According to r2SCAN with half a core hole, an O atom (of a hydroxyl; neighbours Zn at 2.02 Å (which has 4 O), In at 2.13 Å (5 O), In at 2.52 Å (6 O); H at 1.014 Å; 1.01 Å from the defect) at interstitial H (charge +1; as a hydroxyl; nearest metals Zn at 2.5 Å, In at 2.5 Å, Ga at 2.6 Å, Zn at 2.7 Å and Zn at 3.0 Å) in amorphous In-Ga-Zn oxide (In:Ga:Zn = 5:1:6) (remark: such values missed their lab check; a learned potential made the glass; includes a lasting rearrangement of the glass) has an O K-edge absorption onset shift relative to the same atom without the defect of 1.99 eV and a ΔE_centroid (O K-edge XAS, relative to the same atom without the defect) of 1.65 eV. At the LAK with a full core hole on r2SCAN geometries level, an O atom (neighbours Ga at 1.81 Å (which has 3 O), Ga at 1.89 Å (4 O), Ga at 1.97 Å (6 O); 2.83 Å from the defect) at an O vacancy (charge 0; the missing O was bonded to 3 Ga; nearest metals Ga at 1.3 Å, Ga at 1.8 Å, Ga at 1.9 Å, Ga at 3.2 Å and Ga at 3.4 Å) in non-crystalline Ga2O3 (remark: such values missed their lab check; a learned potential made the glass; includes a lasting rearrangement of the glass) shows an O K-edge absorption onset shift relative to the same atom without the defect of -0.20 eV and a ΔE_centroid (O K-edge XAS, relative to the same atom without the defect) of 0.11 eV. According to r2SCAN with half a core hole, an O atom (neighbours Ga at 1.87 Å (which has 4 O), In at 2.17 Å (5 O), In at 2.21 Å (6 O); 2.96 Å from the defect) at an O vacancy (charge 0; the missing O was bonded to 1 In, 1 Ga and 2 Zn; nearest metals Ga at 1.7 Å, Zn at 1.8 Å, Zn at 1.9 Å, In at 2.6 Å and Ga at 3.3 Å) in amorphous phase of In-Ga-Zn-O with 3:1:2 cation stoichiometry (remark: such values missed their lab check; a learned potential made the glass) has an O K-edge absorption onset shift relative to the same atom without the defect of -0.28 eV and a ΔE_centroid (O K-edge XAS, relative to the same atom without the defect) of -0.38 eV. At the r2SCAN with a full core hole level, an O atom (neighbours Ga at 1.81 Å (which has 4 O), In at 2.01 Å (4 O), Zn at 2.02 Å (4 O); 1.88 Å from the defect) at an O vacancy (charge +2; the missing O was bonded to 2 In, 1 Ga and 1 Zn; nearest metals Ga at 2.1 Å, Zn at 2.4 Å, In at 2.4 Å, In at 2.6 Å and Ga at 3.2 Å) in amorphous In-Ga-Zn oxide (In:Ga:Zn = 2:1:2) (remark: such values missed their lab check; a learned potential made the glass) shows an O K-edge absorption onset shift relative to the same atom without the defect of 0.13 eV and a ΔE_centroid (O K-edge XAS, relative to the same atom without the defect) of -0.01 eV. According to r2SCAN with a full core hole, an O atom (neighbours Ga at 1.83 Å (which has 4 O), In at 2.12 Å (5 O), In at 2.14 Å (6 O); 3.62 Å from the defect) at an O vacancy (charge 0; the missing O was bonded to 2 In and 1 Ga; nearest metals Ga at 1.6 Å, In at 2.0 Å, In at 2.6 Å, In at 2.9 Å and In at 3.7 Å) in a-In-Ga-O (cation ratio In:Ga = 3:1) (remark: such values missed their lab check; a learned potential made the glass) has an O K-edge absorption onset shift relative to the same atom without the defect of -0.25 eV and a ΔE_centroid (O K-edge XAS, relative to the same atom without the defect) of 0.34 eV. At the r2SCAN with half a core hole level, an O atom (of a hydroxyl; neighbours Ga at 1.88 Å (which has 4 O), Ga at 2.12 Å (5 O), In at 2.39 Å (6 O); H at 0.999 Å; 1.0 Å from the defect) at interstitial H (charge +1; as a hydroxyl; nearest metals Ga at 2.3 Å, Ga at 2.3 Å, Ga at 2.5 Å, Ga at 2.9 Å and In at 3.2 Å) in a-In-Ga-O (cation ratio In:Ga = 1:1) (remark: such values missed their lab check; a learned potential made the glass) shows an O K-edge absorption onset shift relative to the same atom without the defect of 1.46 eV and a ΔE_centroid (O K-edge XAS, relative to the same atom without the defect) of 1.31 eV. At the r2SCAN with a full core hole level, the O atom (of those within 4 Å) whose 1s level changes most at an O vacancy (charge +2) in a-In-Zn-O (cation ratio In:Zn = 1:1) (remark: such values missed their lab check; a learned potential made the glass; some sites aren't minima in HSE06; some sites include a lasting rearrangement of the glass) shows a ΔE_onset at the O K absorption edge (same atom, with defect minus without), mean over 16 sites of -0.22 eV, a shift in the O K-edge onset energy relative to the same atom in the defect-free structure, lowest value among 16 sites of -0.78 eV, an O K-edge XANES onset shift vs. the same atom without the defect (max of 16 sites) of 0.36 eV, a 1σ(ΔE_onset) for O K-edge absorption over 16 sites of 0.31 eV, a mean shift of the O K-edge absorption onset for the 6 sites coordinated by 2 In and 2 Zn, relative to the same atom in the defect-free structure of -0.24 eV and a mean shift of the O K-edge absorption onset for the 4 sites coordinated by 3 In and 1 Zn, relative to the same atom in the defect-free structure of -0.08 eV. According to LAK with a full core hole on r2SCAN geometries, an O atom (neighbours In at 2.03 Å (which has 5 O), In at 2.09 Å (5 O), In at 2.19 Å (6 O); 2.68 Å from the defect) at an O vacancy (charge +2; the missing O was bonded to 3 In and 1 Ga; nearest metals Ga at 2.1 Å, In at 2.5 Å, In at 2.5 Å, In at 2.6 Å and Zn at 2.8 Å) in amorphous phase of In-Ga-Zn-O with 4:1:1 cation stoichiometry (remark: such values missed their lab check; a learned potential made the glass) has an O K-edge absorption onset shift relative to the same atom without the defect of -0.63 eV and a ΔE_centroid (O K-edge XAS, relative to the same atom without the defect) of -0.18 eV. At the LAK with a full core hole on r2SCAN geometries level, an O atom (neighbours Ga at 1.76 Å (which has 3 O), In at 2.08 Å (5 O), Zn at 2.11 Å (4 O); 3.23 Å from the defect) at an O vacancy (charge +2; the missing O was bonded to 2 Ga and 2 Zn; nearest metals Zn at 2.4 Å, Ga at 2.4 Å, Zn at 2.5 Å, Ga at 3.0 Å and Zn at 3.1 Å) in amorphous phase of In-Ga-Zn-O with 1:3:6 cation stoichiometry (remark: such values missed their lab check; a learned potential made the glass) shows an O K-edge absorption onset shift relative to the same atom without the defect of -0.51 eV and a ΔE_centroid (O K-edge XAS, relative to the same atom without the defect) of -0.07 eV. According to r2SCAN with half a core hole, an O atom (of a hydroxyl; neighbours Ga at 1.87 Å (which has 4 O), Zn at 1.93 Å (4 O); H at 1.012 Å; 1.01 Å from the defect) at interstitial H (charge +1; as a hydroxyl; nearest metals Zn at 2.3 Å, Ga at 2.4 Å, Ga at 2.7 Å, Zn at 2.9 Å and Zn at 3.1 Å) in amorphous phase of In-Ga-Zn-O with 1:1:2 cation stoichiometry (remark: such values missed their lab check; a learned potential made the glass; includes a lasting rearrangement of the glass) has an O K-edge absorption onset shift relative to the same atom without the defect of 1.94 eV and a ΔE_centroid (O K-edge XAS, relative to the same atom without the defect) of 1.60 eV. At the LAK with a full core hole on r2SCAN geometries level, an O atom (neighbours In at 2.04 Å (which has 5 O), In at 2.04 Å (5 O), In at 2.13 Å (6 O); 2.35 Å from the defect) at an O vacancy (charge +2; the missing O was bonded to 3 In and 1 Zn; nearest metals In at 2.3 Å, In at 2.7 Å, Zn at 2.7 Å, In at 2.8 Å and In at 3.4 Å) in amorphous In-Ga-Zn oxide (In:Ga:Zn = 5:1:3) (remark: such values missed their lab check; a learned potential made the glass; includes a lasting rearrangement of the glass) shows an O K-edge absorption onset shift relative to the same atom without the defect of -0.44 eV and a ΔE_centroid (O K-edge XAS, relative to the same atom without the defect) of 0.30 eV. At the LAK with a full core hole on r2SCAN geometries level, an O atom (neighbours Ga at 1.88 Å (which has 4 O), Ga at 1.94 Å (4 O), In at 2.16 Å (5 O), Zn at 2.29 Å (4 O); 2.33 Å from the defect) at an O vacancy (charge +2; the missing O was bonded to 2 Ga and 1 Zn; nearest metals Zn at 2.2 Å, Ga at 2.3 Å, Ga at 2.3 Å, Ga at 3.0 Å and Ga at 3.2 Å) in amorphous In-Ga-Zn oxide (In:Ga:Zn = 1:2:1) (remark: such values missed their lab check; a learned potential made the glass) shows an O K-edge absorption onset shift relative to the same atom without the defect of -0.09 eV and a ΔE_centroid (O K-edge XAS, relative to the same atom without the defect) of -0.45 eV. According to LAK with a full core hole on r2SCAN geometries, an O atom (neighbours Ga at 1.79 Å (which has 3 O), In at 2.14 Å (5 O), In at 2.25 Å (6 O); 1.99 Å from the defect) at an O vacancy (charge +2; the missing O was bonded to 1 In and 2 Ga; nearest metals Ga at 2.2 Å, In at 2.5 Å, Ga at 2.7 Å, Ga at 3.2 Å and In at 3.7 Å) in amorphous InGaZnO4 (cooled at 3 K/ps) (remark: such values missed their lab check; a learned potential made the glass; includes a lasting rearrangement of the glass) has an O K-edge absorption onset shift relative to the same atom without the defect of -0.21 eV and a ΔE_centroid (O K-edge XAS, relative to the same atom without the defect) of -0.56 eV. At the LAK with a full core hole on r2SCAN geometries level, an O atom (of a hydroxyl; neighbours In at 2.18 Å (which has 5 O), In at 2.19 Å (5 O); H at 0.982 Å; 0.98 Å from the defect) at interstitial H (charge +1; as a hydroxyl; nearest metals In at 2.6 Å, In at 2.6 Å, In at 3.0 Å, In at 3.1 Å and In at 3.2 Å) in amorphous phase of In-Ga-Zn-O with 10:1:1 cation stoichiometry (remark: such values missed their lab check; a learned potential made the glass; includes a lasting rearrangement of the glass) shows an O K-edge absorption onset shift relative to the same atom without the defect of 2.09 eV and a ΔE_centroid (O K-edge XAS, relative to the same atom without the defect) of 1.21 eV. According to r2SCAN with half a core hole, an O atom (of a hydroxyl; neighbours In at 2.20 Å (which has 5 O), In at 2.21 Å (6 O), In at 2.38 Å (6 O); H at 1.009 Å; 1.01 Å from the defect) at interstitial H (charge +1; as a hydroxyl; nearest metals In at 2.6 Å, In at 2.6 Å, In at 2.8 Å, In at 2.9 Å and In at 3.1 Å) in amorphous phase of In-Ga-Zn-O with 3:1:1 cation stoichiometry (remark: such values missed their lab check; a learned potential made the glass) has an O K-edge absorption onset shift relative to the same atom without the defect of 1.93 eV and a ΔE_centroid (O K-edge XAS, relative to the same atom without the defect) of 1.68 eV. At the LAK with a full core hole on r2SCAN geometries level, an O atom (of a hydroxyl; neighbours Ga at 2.05 Å (which has 5 O), In at 2.28 Å (5 O), In at 2.34 Å (6 O); H at 0.991 Å; 0.99 Å from the defect) at interstitial H (charge +1; as a hydroxyl; nearest metals Ga at 2.4 Å, Zn at 2.6 Å, In at 2.6 Å, Ga at 2.7 Å and Zn at 2.9 Å) in amorphous In-Ga-Zn oxide (In:Ga:Zn = 1:3:2) (remark: such values missed their lab check; a learned potential made the glass) shows an O K-edge absorption onset shift relative to the same atom without the defect of 1.72 eV and a ΔE_centroid (O K-edge XAS, relative to the same atom without the defect) of 0.78 eV. At the LAK with a full core hole on r2SCAN geometries level, an O atom (neighbours Zn at 1.95 Å (which has 4 O), Zn at 1.97 Å (3 O), Zn at 2.00 Å (4 O), In at 2.30 Å (5 O); 1.88 Å from the defect) at an O vacancy (charge +2; the missing O was bonded to 1 In and 3 Zn; nearest metals In at 2.0 Å, Zn at 2.4 Å, Zn at 2.4 Å, Zn at 2.5 Å and Zn at 3.1 Å) in amorphous phase of In-Ga-Zn-O with 1:1:4 cation stoichiometry (remark: such values missed their lab check; a learned potential made the glass) shows an O K-edge absorption onset shift relative to the same atom without the defect of -0.33 eV and a ΔE_centroid (O K-edge XAS, relative to the same atom without the defect) of -0.02 eV. According to r2SCAN with a full core hole, an O atom (neighbours Zn at 1.92 Å (which has 4 O), In at 2.03 Å (6 O), In at 2.13 Å (6 O); 3.4 Å from the defect) at an O vacancy (charge 0; the missing O was bonded to 2 In and 2 Zn; nearest metals In at 1.3 Å, In at 1.8 Å, Zn at 2.3 Å, Zn at 2.7 Å and Ga at 3.5 Å) in amorphous phase of In-Ga-Zn-O with 2:1:1 cation stoichiometry (remark: such values missed their lab check; a learned potential made the glass; includes a lasting rearrangement of the glass) has an O K-edge absorption onset shift relative to the same atom without the defect of -0.52 eV and a ΔE_centroid (O K-edge XAS, relative to the same atom without the defect) of -0.05 eV. At the r2SCAN with half a core hole level, an O atom (neighbours Ga at 1.93 Å (which has 4 O), Zn at 1.94 Å (3 O), Zn at 2.00 Å (4 O), Zn at 2.16 Å (4 O); 2.61 Å from the defect) at an O vacancy (charge +2; the missing O was bonded to 2 In and 2 Zn; nearest metals Zn at 2.3 Å, In at 2.5 Å, Zn at 2.6 Å, In at 3.1 Å and In at 3.3 Å) in amorphous In-Ga-Zn oxide (In:Ga:Zn = 4:2:3) (remark: such values missed their lab check; a learned potential made the glass) shows an O K-edge absorption onset shift relative to the same atom without the defect of -0.26 eV and a ΔE_centroid (O K-edge XAS, relative to the same atom without the defect) of -0.22 eV.